DFT results

Calculations on nickel at the magnesium position in Ag2MgSiS4 (No. 82) with DD-RSH-CAM yield an acceptor ionization energy (0/-) of 3.48 eV and an E_CBM - E(0/-) of 0.15 eV.
Calculations on N on O's site in BiPO4 (P21/m) (site 2e at 0.76 0.25 0.32) with HSE06 hybrid DFT yield an E(+/0) - E_VBM of 0.80 eV, a donor ionization energy (+/0) of 4.48 eV, an acceptor ionization energy (0/-) of 1.70 eV and an E_CBM - E(0/-) of 3.58 eV.
Calculations on Li on Mg's site in calcium ferrite-type MgAl2O4 (Pnma) with HSE06 hybrid DFT (remark: further charges may be stable) yield an acceptor ionization energy (0/-) of 0.62 eV and an E_CBM - E(0/-) of 6.51 eV.
With DD-RSH-CAM, we obtain for a copper vacancy in CuMg2GaSe4 (No. 121) an acceptor ionization energy (0/-) of 0.14 eV and an E_CBM - E(0/-) of 2.91 eV.
Calculations on fluorine at the sulfur position in AgCuCdSiS4 (No. 82) with r2SCAN with HSE06 band edges yield an E(+/0) - E_VBM of 1.79 eV, a donor ionization energy (+/0) of 0.33 eV, an acceptor ionization energy (0/-) of 1.94 eV and an E_CBM - E(0/-) of 0.18 eV.
Calculations on yttrium at the zirconium position complexed with lanthanum at the zirconium position in HfZrO4 (No. 7) (ordered alloy phase) with HSE06 hybrid DFT (remark: the host may rearrange around La_Zr–Y_Zr(+2); the host may rearrange around La_Zr–Y_Zr(+1)) yield an E(2+/+) - E_VBM of 0.45 eV and an E_CBM - E(2+/+) of 5.13 eV.
With r2SCAN with HSE06 band edges, we obtain for an oxygen vacancy in Sr6SnO8 (No. 225) (24e site (0.21, 0, 0)) (remark: further charges may be stable) an E(2+/+) - E_VBM of 2.48 eV, an E_CBM - E(2+/+) of 1.49 eV, an E(+/0) - E_VBM of 2.86 eV and a donor ionization energy (+/0) of 1.11 eV.
Calculations on a sulfur interstitial in Sr4SeS3 (No. 12) with HSE06 hybrid DFT yield an E(+/0) - E_VBM of 0.32 eV, a donor ionization energy (+/0) of 2.95 eV, an E(0/2-) - E_VBM of 3.11 eV and an E_CBM - E(0/2-) of 0.17 eV.
Calculations on a selenium vacancy in Mg3HgSe4 (No. 215) with r2SCAN+rVV10 with HSE06 band edges (remark: further charges may be stable) yield an E(2+/0) - E_VBM of 1.13 eV and an E_CBM - E(2+/0) of 1.20 eV.
Calculations on holmium at the copper position in CuAlTeS (No. 9) with HSE06 hybrid DFT (remark: further charges may be stable; 4f levels left out) yield an E(2+/+) - E_VBM of 1.15 eV, an E_CBM - E(2+/+) of 1.33 eV, an E(+/0) - E_VBM of 1.33 eV, a donor ionization energy (+/0) of 1.15 eV, an E(0/2-) - E_VBM of 2.32 eV and an E_CBM - E(0/2-) of 0.16 eV.
With r2SCAN with HSE06 band edges, we obtain for C on O's site in ZrO2 (Pca21) (site 4a at 0.13 0.43 0.36) (remark: further charges may be stable) an E(+/-) - E_VBM of 2.97 eV, an E_CBM - E(+/-) of 2.53 eV, an E(-/2-) - E_VBM of 3.26 eV and an E_CBM - E(-/2-) of 2.24 eV.
With r2SCAN with HSE06 band edges, we obtain for manganese at the tin position in Cu2ZnSnSeS3 (No. 1) (remark: further charges may be stable) an E(-/2-) - E_VBM of 1.15 eV and an E_CBM - E(-/2-) of 0.01 eV.
Calculations on copper at an interstitial site in zinc-blende InAs (No. 216) with DD-RSH-CAM yield an E(+/0) - E_VBM of 0.47 eV and a donor ionization energy (+/0) of 0.00 eV.
With HSE06 hybrid DFT, we obtain for a mercury vacancy in MgHg3Te4 (No. 215) (remark: further charges may be stable) an E(2+/0) - E_VBM of 0.12 eV, an E_CBM - E(2+/0) of 0.65 eV, an E(0/2-) - E_VBM of 0.40 eV and an E_CBM - E(0/2-) of 0.37 eV.
With r2SCAN+rVV10 with HSE06 band edges, we obtain for erbium at the tellurium position in Sn2TeSe6 (No. 12) (remark: 4f levels left out) an acceptor ionization energy (0/-) of 0.01 eV and an E_CBM - E(0/-) of 0.58 eV.
Calculations on interstitial H in Tm4O4(BO3)Cl (P21/c) with HSE06 hybrid DFT (remark: 4f levels left out) yield an E(+/-) - E_VBM of 3.69 eV and an E_CBM - E(+/-) of 2.84 eV.
With r2SCAN+rVV10 with HSE06 band edges, we obtain for a tungsten vacancy in W3MoSe8 (No. 187) (Wyck. 1a, frac. coords. 0 0 0) (remark: further charges may be stable) an E(+/0) - E_VBM of 0.11 eV, a donor ionization energy (+/0) of 1.32 eV, an acceptor ionization energy (0/-) of 0.54 eV, an E_CBM - E(0/-) of 0.89 eV, an E(-/2-) - E_VBM of 0.75 eV and an E_CBM - E(-/2-) of 0.68 eV.
Calculations on O on N's site in SrNH (Pnma) with HSE06 hybrid DFT yield an E(+/-) - E_VBM of 2.18 eV and an E_CBM - E(+/-) of 1.00 eV.
With r2SCAN+rVV10 with HSE06 band edges, we obtain for barium at the cesium position in Cs3Tb2DyS6 (No. 12) (4g (0, 0.33, 0)) (remark: 4f levels left out) an E(+/0) - E_VBM of 2.95 eV and a donor ionization energy (+/0) of 0.05 eV.
Calculations on calcium at the cesium position in anti-CdCl2-type Cs2O with r2SCAN+rVV10 with HSE06 band edges yield an E(+/0) - E_VBM of 1.69 eV and a donor ionization energy (+/0) of 0.57 eV.
Calculations on thulium at the potassium position in K3AlAs2 (No. 2) (atomic position 2i: 0.46, 0.42, 0.31) with HSE06 hybrid DFT (remark: further charges may be stable; 4f levels left out) yield an E(2+/+) - E_VBM of 0.70 eV, an E_CBM - E(2+/+) of 0.46 eV, an E(+/0) - E_VBM of 0.90 eV and a donor ionization energy (+/0) of 0.26 eV.
Calculations on a barium vacancy in Ba2Zr7O16 (No. 148) with r2SCAN with HSE06 band edges yield an E(+/0) - E_VBM of 1.38 eV, a donor ionization energy (+/0) of 4.05 eV, an E(0/2-) - E_VBM of 1.40 eV and an E_CBM - E(0/2-) of 4.03 eV.
Calculations on antimony at the tellurium position in 2H-WTe2 (No. 194) with r2SCAN+rVV10 with HSE06 band edges yield an acceptor ionization energy (0/-) of 0.09 eV and an E_CBM - E(0/-) of 1.15 eV.
With r2SCAN meta-GGA, we obtain for C on O's site next to F on O's site in monoclinic HfO2 (P21/c) (remark: C_O–F_O(+7) has rearranged away from the named sites; C_O–F_O(+7) may not be converged; C_O–F_O(+5) may not be converged) an E(7+/5+) - E_VBM of 1.05 eV.
Calculations on silicon at the antimony position in Rb2SbB3O8 (No. 14) with HSE06 hybrid DFT (remark: further charges may be stable) yield an acceptor ionization energy (0/-) of 1.90 eV and an E_CBM - E(0/-) of 3.77 eV.
With PBE0, we obtain for titanium at the germanium position in α-quartz GeO2 an E(+/0) - E_VBM of 0.64 eV.
Calculations on antisite aluminum on the scandium sublattice in ScAlTeO6 (No. 163) with r2SCAN with HSE06 band edges (remark: further charges may be stable) yield an E(+/0) - E_VBM of 1.00 eV and a donor ionization energy (+/0) of 4.29 eV.
With r2SCAN with HSE06 band edges, we obtain for antisite arsenic on the zinc sublattice in SrZn2As2 (No. 164) (remark: further charges may be stable) an E(+/-) - E_VBM of 0.61 eV and an E_CBM - E(+/-) of 0.54 eV.
Calculations on thulium at the copper position in Cu2MoS4 (No. 111) with HSE06 hybrid DFT (remark: further charges may be stable; 4f levels left out) yield an E(2+/+) - E_VBM of 0.52 eV, an E_CBM - E(2+/+) of 1.31 eV, an E(+/0) - E_VBM of 1.41 eV and a donor ionization energy (+/0) of 0.41 eV.
With r2SCAN+rVV10 with HSE06 band edges, we obtain for fluorine at the selenium position in AgBiP2Se6 (No. 148) (Wyckoff site 18f, x = 0.0, y = 0.37, z = 0.63) an E(+/-) - E_VBM of 0.87 eV and an E_CBM - E(+/-) of 1.17 eV.
With r2SCAN+rVV10 with HSE06 band edges, we obtain for chromium at the aluminum position in Al2TeSe2 (No. 109) an E(+/0) - E_VBM of 0.32 eV, a donor ionization energy (+/0) of 2.96 eV, an acceptor ionization energy (0/-) of 1.37 eV, an E_CBM - E(0/-) of 1.92 eV, an E(-/2-) - E_VBM of 2.71 eV and an E_CBM - E(-/2-) of 0.58 eV.
With r2SCAN with HSE06 band edges, we obtain for a copper vacancy in Cu6As4S9 (No. 1) (Wyck. 1a, frac. coords. 0 0 0) an acceptor ionization energy (0/-) of 0.04 eV and an E_CBM - E(0/-) of 1.07 eV.